DFT results

amorphous In-Ga-Zn oxide (In:Ga:Zn = 3:1:1), Zn atom (bonded to 4 O; 2.15 Å from the defect) at an O vacancy (charge +2; the missing O was bonded to 2 In and 2 Zn; nearest metals Zn at 2.1 Å, In at 2.2 Å, In at 2.4 Å, Zn at 3.1 Å and In at 3.8 Å) by r²SCAN (remark: not checked against measurements; a learned potential made the glass; without the cell's charged background, about 0.2 eV higher per unit of positive charge; with the core hole its sign may differ) => initial-state Zn 1s core-level binding energy shift relative to the Zn average in the defect-free film 0.26 eV, Zn 1s BE shift (initial state only, same atom, defective minus pristine) -0.07 eV
monoclinic HfO2 (P21/c), Sr on Hf's site next to interstitial H, charge 0, spin 1/2, about C1 symmetry, nucleus: Hf with 7 O at 2.04 to 2.23 Å, 3.06 Å from the atom with the most spin by HSE (remark: this charge is never the stable one; the isotropic part lacks core polarization) => ¹⁷⁷Hf principal hyperfine coupling constant (smallest in magnitude) -6.56 MHz, ¹⁷⁷Hf HFC principal value A_ii (second largest in magnitude) -6.67 MHz, hafnium-177 hyperfine interaction tensor eigenvalue farthest from zero -7.55 MHz